Simulation summary

Within HSE, a V_Zn-Al_Zn pair in ZnGaInO₄ [P2/m] (cation-ordered supercell, global-minimum configuration found per charge state) (remark: not checked against measurements) is found to have a relaxation volume for q = -1, EF at the VBM of -7.1 Å3, a V_rel (q = -1, EF = CBM) of -10.8 Å3, a formation energy shift per percent of tensile biaxial (001) strain, q = -1, at EF = EV of -10 meV/% and a formation energy strain slope, uniaxial tension ∥ [100], q = -1, EF − E_VBM = 0 of 5 meV/%.
Within CCSD(T)//PBE0-D3(BJ), the gas-phase reaction YCp2F → YCp2 + F (remark: not checked against measurements; the program warned about an electronic state) is found to have a bond dissociation enthalpy, ΔH_298 of 659.7 kJ/mol.
Ti_4 cluster on α-cristobalite SiO₂(101) functionalized with F at 4.9 per nm² (most stable horizontal arrangement) was studied in r2SCAN+rVV10 (remark: may include a change of the surface itself; its magnetic state differs between methods; the flat form isn't level), where its minimum intra-cluster Ti-Ti bond length equals 2.33 Å, its shortest distance to a surface O atom equals 2.03 Å, its cluster net charge from Bader analysis equals 2.55 e, its Σm_Hirshfeld over the cluster atoms (spin only) equals 5.8 Bohr magnetons and its cluster–support adhesion energy, E_adh (gas-phase cluster fixed in the adsorbed geometry as reference, positive for binding) equals 3.76 eV.
Within harmonic transition-state theory on rev-vdW-DF2, the reaction cyclo[C(CH2)CCCHCH]* → CH2C(C)CHCHC* on Sc/Si-terminated ScSi(010) (axes c < a < b) (remark: this method missed its lab check on barriers) is found to have a log10 of the forward rate coefficient in s⁻¹ at 200 °C of 2.6, a log10 of the forward rate coefficient in s⁻¹ at 300 °C of 4.5, a log10 of the forward rate coefficient in s⁻¹ at 400 °C of 5.8 and a 300 °C reverse rate constant, log10(k/s⁻¹) of 8.8.
the complex-formation equilibrium In(C₆H₄O₂)(H₂O)₄⁺ + C₆H₄O₂²⁻ = In(C₆H₄O₂)₂(H₂O)₂⁻ + 2 H₂O in aqueous medium (ligand, in any protonation state: catecholate) was studied in LC-ωPBE-D3(BJ)/SMD//B3LYP-D4 with no outer waters (remark: the same calculation in ωB97M-V/SMD missed its lab check; the method's mean absolute error on like measurements is 8.8 log units), where its log10 K_assoc at T = 25 °C equals 30.7.
Cu_5 adsorbed on the (2×1) O/Mo(110) surface with 0.50 ML O in triply coordinated sites (most stable structure located, not reacted with the substrate) was studied in GGA-PBEsol (remark: the same calculation in r2SCAN+rVV10 missed its lab check; a larger cell may hold a lower, longer shape; rests on an intact structure that is metastable against reacting with the surface), where its E_frag (3 + 2 atoms, fragments adsorbed) equals 0.04 eV.
a vacancy on the O sublattice at the 180° ferroelectric domain wall on (100) in polar orthorhombic (Pca2₁) HfO₂ (with the tetragonal pattern reversed and the polar layers in register, charge +1, defect at (0.25, 0.75, 0.25) of the non-polar parent's cell, 3-fold O site, one defect per 51 Å² of wall) was studied in PBEsol on r2SCAN+rVV10 geometries (remark: not checked against measurements; the wall slides freely from some places; uncorrected for its images' field, which can attract the wall), where its defect–wall interaction energy, with attraction counted as positive equals 0.557 eV.
Within rev-vdW-DF2//r2SCAN+rVV10, the reaction Ge2H6(g) → GeH3* + GeH3* (dissociative adsorption) at two neighbouring rebonded atoms at a step's foot (bare Si and bare Si) on otherwise H-terminated Si(001)-(2×1) with rebonded SB steps (lateral cell area of 4.73 nm²) (remark: r2SCAN+rVV10 missed its lab check on barriers; other bonds change too; the product isn't quite the equation's) is found to have a ΔE‡_rev of 1.29 eV.